Formula	Symmetry	Case	Method	Remark	Calculated electronic band gap [eV]
PbCdSn2Se4	P2/m	+1.6% biaxial strain in the (001) plane	HISS	-	0.00
intermetallic Fe2CoPt6Ni3	C2/m	-	optPBE-vdW	-	0.00
InGa6As5Sb2	Imm2	-	r2SCAN	doubtful: the gap is so narrow that the bands may be crossed or inverted	0.14
double perovskite LiLa2NbO6	-	-	optB86b-vdW	-	3.56